DFT results

r²SCAN run on interstitial O in amorphous InGaZnO4 of low density (5.53 g/cm³), charge 0, as a peroxide ion, with O bonded to Ga at 1.99 Å, Zn at 2.10 Å, Zn at 2.43 Å, and O bonded to Zn at 1.98 Å, Zn at 2.01 Å (remark: a learned potential made the glass) finished: O-O bond length = 1.487 Å, highest harmonic wavenumber of the defect's atoms, with the host held = 843 cm-1, mean Bader charge of that O = -0.70 e
r²SCAN run on self-trapped holes (a peroxide at charge +2) in amorphous In-Ga-Zn oxide (In:Ga:Zn = 1:3:2), charge +2, as a peroxide ion, with O bonded to Zn at 1.94 Å, Zn at 2.06 Å, and O bonded to Zn at 2.04 Å, Zn at 2.11 Å, In at 2.26 Å (remark: a learned potential made the glass; the holes would rather be in the valence band) finished: O-O bond length = 1.533 Å, highest harmonic wavenumber of the defect's atoms, with the host held = 784 cm-1, mean Bader charge of that O = -0.71 e
r²SCAN run on interstitial O in amorphous In-Ga-Zn oxide (In:Ga:Zn = 10:1:1), charge 0, as a peroxide ion, with O bonded to In at 2.09 Å, In at 2.24 Å, and O bonded to Zn at 2.06 Å, In at 2.14 Å (remark: a learned potential made the glass) finished: O-O bond length = 1.472 Å, highest harmonic wavenumber of the defect's atoms, with the host held = 899 cm-1, mean Bader charge of that O = -0.70 e
r²SCAN run on oxygen interstitial defect in a-In-Zn-O, In/Zn = 2/1, charge 0, as a peroxide ion, with O bonded to In at 2.26 Å, In at 2.31 Å, In at 2.34 Å, and O bonded to In at 2.22 Å, In at 2.33 Å, Zn at 2.47 Å (remark: a learned potential made the glass) finished: O-O bond length = 1.464 Å, highest harmonic wavenumber of the defect's atoms, with the host held = 907 cm-1, mean Bader charge of that O = -0.71 e
r²SCAN run on amorphous indium zinc oxide (In:Zn = 1:1) with self-trapped holes forming a peroxide defect of charge +2, charge +2, as a peroxide ion, with O bonded to Zn at 2.01 Å, In at 2.23 Å, In at 2.63 Å, and O bonded to In at 2.16 Å, In at 2.29 Å (remark: a learned potential made the glass) finished: O-O bond length = 1.498 Å, highest harmonic wavenumber of the defect's atoms, with the host held = 846 cm-1, mean Bader charge of that O = -0.71 e
r²SCAN run on interstitial O in amorphous In-Zn oxide (In:Zn = 1:5), charge 0, as a peroxide ion, with O bonded to In at 2.16 Å, In at 2.21 Å, and O bonded to Zn at 1.97 Å, Zn at 2.00 Å (remark: a learned potential made the glass) finished: O-O bond length = 1.491 Å, highest harmonic wavenumber of the defect's atoms, with the host held = 856 cm-1, mean Bader charge of that O = -0.70 e
r²SCAN run on amorphous indium gallium oxide (In:Ga = 3:1) with self-trapped holes forming a peroxide defect of charge +2, charge +2, as a peroxide ion, with O bonded to In at 2.18 Å, In at 2.23 Å, and O bonded to In at 2.18 Å, In at 2.19 Å (remark: a learned potential made the glass) finished: O-O bond length = 1.490 Å, highest harmonic wavenumber of the defect's atoms, with the host held = 850 cm-1, mean Bader charge of that O = -0.70 e
r²SCAN run on interstitial O2 molecule in amorphous In-Ga-Zn oxide (In:Ga:Zn = 2:1:2), charge -2, as a peroxide ion, with O bonded to Zn at 1.97 Å, Zn at 2.04 Å, Ga at 2.20 Å, and O bonded to In at 2.14 Å, In at 2.36 Å (remark: a learned potential made the glass) finished: O-O bond length = 1.487 Å, highest harmonic wavenumber of the defect's atoms, with the host held = 843 cm-1, mean Bader charge of that O = -0.71 e
r²SCAN run on (O2)_i in a-InGaO (In:Ga = 1:2), charge -1, as a superoxide ion, with O bonded to no metal, and O bonded to Ga at 2.02 Å (remark: a learned potential made the glass) finished: O-O bond length = 1.322 Å, highest harmonic wavenumber of the defect's atoms, with the host held = 1172 cm-1, mean Bader charge of that O = -0.41 e
r²SCAN run on (O2)_i in a-GaZnO (Ga:Zn = 1:2), charge 0, as a triplet O2 molecule, with O bonded to no metal, and O bonded to Zn at 2.48 Å (remark: a learned potential made the glass) finished: O-O bond length = 1.208 Å, highest harmonic wavenumber of the defect's atoms, with the host held = 1573 cm-1, mean Bader charge of that O = -0.04 e
r²SCAN run on an interstitial O2 molecule in amorphous Ga-Zn oxide (Ga:Zn = 1:5), charge -1, as a superoxide ion, with O bonded to Zn at 2.00 Å, Ga at 2.18 Å, and O bonded to Zn at 2.17 Å, Zn at 2.49 Å (remark: a learned potential made the glass) finished: O-O bond length = 1.331 Å, highest harmonic wavenumber of the defect's atoms, with the host held = 1120 cm-1, mean Bader charge of that O = -0.43 e
r²SCAN run on O_i defect in amorphous In-Ga-Zn oxide, cation ratio In:Ga:Zn = 1:4:1, charge 0, as a peroxide ion, with O bonded to Ga at 1.85 Å, and O bonded to Ga at 1.87 Å, Ga at 2.26 Å (remark: a learned potential made the glass) finished: O-O bond length = 1.481 Å, highest harmonic wavenumber of the defect's atoms, with the host held = 900 cm-1, mean Bader charge of that O = -0.70 e
r²SCAN run on interstitial O2 molecule in amorphous In-Ga-Zn oxide (In:Ga:Zn = 5:1:3), charge -1, as a superoxide ion, with O bonded to Zn at 2.09 Å, and O bonded to Zn at 2.27 Å, In at 2.37 Å (remark: a learned potential made the glass) finished: O-O bond length = 1.327 Å, highest harmonic wavenumber of the defect's atoms, with the host held = 1160 cm-1, mean Bader charge of that O = -0.41 e
r²SCAN run on (O2)_i in a-GaZnO (Ga:Zn = 2:1), charge -2, as a peroxide ion, with O bonded to Ga at 2.10 Å, Ga at 2.18 Å, and O bonded to Zn at 1.96 Å, Zn at 1.98 Å (remark: a learned potential made the glass) finished: O-O bond length = 1.481 Å, highest harmonic wavenumber of the defect's atoms, with the host held = 858 cm-1, mean Bader charge of that O = -0.72 e
r²SCAN run on interstitial O2 molecule in amorphous In-Ga-Zn oxide (In:Ga:Zn = 3:1:1), charge 0, O2 molecule with spin multiplicity 3, neither oxygen atom bound to a metal (remark: a learned potential made the glass) finished: O-O bond length = 1.206 Å, highest harmonic wavenumber of the defect's atoms, with the host held = 1576 cm-1, mean Bader charge of that O = -0.04 e
r²SCAN run on O_i defect in amorphous In-Ga-Zn oxide, cation ratio In:Ga:Zn = 2:1:1, charge 0, as a peroxide ion, with O bonded to Zn at 2.06 Å, In at 2.18 Å, In at 2.40 Å, and O bonded to In at 2.16 Å, In at 2.19 Å, Zn at 2.28 Å (remark: a learned potential made the glass) finished: O-O bond length = 1.473 Å, highest harmonic wavenumber of the defect's atoms, with the host held = 915 cm-1, mean Bader charge of that O = -0.70 e